Computed values

We ran PBEsol on a sheet of GaAlTe2 (-1.6% biaxial strain in its plane) and found that its elastic strain energy is 4.730 meV/atom and its mean normal membrane stress (tension positive) is -1.302 N/m.
We ran EAM (force field) on Ni3PtFe8 in No. 164 (under uniaxial strain of +1.5% in the [0001] direction, other dimensions fixed) and found that its elastic strain energy is 2.097 meV/atom and its uniaxial tensile stress (negative in compression) is 3.735 GPa.
We ran PET-OMAD-S (machine-learned potential) on ZrNb2V3N6 in P3m1 (-1% uniaxial strain along [0001]) and found that its elastic strain energy is 1.466 meV/atom and its uniaxial tensile stress (negative in compression) is -4.862 GPa.
We ran PET-OMat-S (machine-learned potential) on InYN2 in No. 123 ((001) in-plane biaxial strain of +2%) and found that its elastic strain energy is 9.219 meV/atom and its avg. in-plane stress (+ = tension) is 4.990 GPa.